Calculations on a Vac_Cr⁰ center in tetragonal V2MoCr in P4/mmm (32-atom cell, chemical potentials of the pure elements) with r2SCAN+rVV10 yield an E_f of 3.09 eV.
With r2SCAN+SOC, we obtain for a La_Mg⁰ center in tetragonal MgLa2Y in P4mm (32-atom cell, chemical potentials of the pure elements) (remark: doubtful: it includes the strain energy of another functional's geometry) an E_f of 0.64 eV.
With r2SCAN, we obtain for a neutral Al vacancy (site 2 of 4) in Ga2Al4AsSb5 in P3m1 (36-atom cell, from the pure elements) an E_f of 2.71 eV.
Calculations on a Si_Ru⁰ center (site 3 of 5) in monoclinic ordered Ru2Ge1.5Si1.5 in C2 (40-atom cell, chemical potentials of the pure elements) with SevenNet-0+D3(BJ) (machine-learned potential) yield an E_f of 1.35 eV.
Calculations on a V_Hf⁰ center (site 1 of 3) in monoclinic Hf3S2Se2Te2 in C2 (27-atom cell, chemical potentials of the pure elements) with optB88-vdW (remark: doubtful: it includes the strain energy of another functional's geometry) yield an E_f of 5.56 eV.
With rVV10, we obtain for a neutral Zr vacancy in HfZrVS6 in R3 (36-atom cell, from the pure elements) an E_f of 5.74 eV.
Calculations on a V_C⁰ center in hexagonal Zr3C2S in P63/mmc (48-atom cell, chemical potentials of the pure elements) with SevenNet-0 (machine-learned potential) yield an E_f of 1.96 eV.
With OFR2, we obtain for a Nb_Zr⁰ center in tetragonal ZrNbGe2Sb2 in P4mm (24-atom cell, chemical potentials of the pure elements) (remark: doubtful: it includes the strain energy of another functional's geometry) an E_f of 0.99 eV.
With TM, we obtain for a neutral Pd vacancy (next to 4 As) in Zr3Pd3NiAs4 in Pm (33-atom cell, from the pure elements) (remark: doubtful: it includes the strain energy of another functional's geometry) an E_f of 1.16 eV.
Calculations on a Se_Ni⁰ center (4-fold site) in tetragonal PdNi5Se8 in I-4m2 (28-atom cell, chemical potentials of the pure elements) with MACE-MPA-0 (machine-learned potential) yield an E_f of 1.73 eV.
With HSE06, we obtain for a Ca_Mg⁰ center in rhombohedral Ca4Mg3 in R-3 (28-atom supercell, Ca-rich conditions) (remark: doubtful: it includes the strain energy of another functional's geometry) an E_f of 0.33 eV.
Calculations on a neutral P vacancy in Sr4SnP in P4/mmm (24-atom cell, from the pure elements) with TM (remark: doubtful: it includes the strain energy of another functional's geometry) yield an E_f of 3.51 eV.
With MACE-MPA-0 (machine-learned potential), we obtain for a Sr_Zn⁰ center in hexagonal Sr2Zn2Sb2O in P63/mmc (42-atom cell, chemical potentials of the pure elements) an E_f of 0.41 eV.
Calculations on a V_Ge⁰ center (next to 4 Sn) in triclinic ordered Sn0.2Ge0.6Si0.2 in P1 (30-atom cell, chemical potentials of the pure elements) with HSE06 (remark: doubtful: it includes the strain energy of another functional's geometry) yield an E_f of 1.38 eV.
With r2SCAN, we obtain for a Zr_Al⁰ center (site 2 of 2) in tetragonal Hf12ZrAl3 in P4/mmm (32-atom cell, chemical potentials of the pure elements) an E_f of 1.74 eV.
With SevenNet-l3i5 (machine-learned potential), we obtain for a Ni_Fe⁰ center (next to 3 Co, 4 Fe and 1 Ni) in rhombohedral Fe6CoNi in R-3m (32-atom cell, chemical potentials of the pure elements) an E_f of 0.22 eV.
With HSE06, we obtain for a Sb_In⁰ center (next to 1 Sb and 5 Se) in tetragonal In3SbSe2 in I4/mmm (30-atom cell, chemical potentials of the pure elements) (remark: doubtful: it includes the strain energy of another functional's geometry) an E_f of 1.08 eV.
With MACE-MPA-0 (machine-learned potential), we obtain for a Li_i⁰ center in monoclinic ordered CdS0.5Se0.5 in Cm (32-atom cell, chemical potentials of the pure elements) an E_f of -0.67 eV.
Calculations on a V_Mn⁰ center in monoclinic manganese carbonate in P2/c (40-atom cell, chemical potentials of the pure elements) with r2SCAN (remark: not the ground state) yield an E_f of 4.24 eV.
Calculations on a neutral H interstitial in Fe2Pd6Au in Fmmm (27-atom cell, from the pure elements) with r2SCAN yield an E_f of 0.13 eV.
Calculations on a Li_i⁰ center in monoclinic CuBi3O6 in P2/m (40-atom cell, chemical potentials of the pure elements) with PBEsol yield an E_f of -1.58 eV.
Calculations on a V_Ni⁰ center (site 1 of 4) in tetragonal MgNi9Ge2 in P4/mmm (48-atom cell, chemical potentials of the pure elements) with r2SCAN yield an E_f of 1.41 eV.
Calculations on a neutral Li vacancy in RbLiCdS2 in C2/m (30-atom cell, from the pure elements) with PET-OMAD-S (machine-learned potential) yield an E_f of 2.75 eV.
With LDA, we obtain for a V_Al⁰ center in rhombohedral Cu4Al3 in R-3 (28-atom supercell, Cu-rich conditions) (remark: doubtful: it includes the strain energy of another functional's geometry) an E_f of 0.81 eV.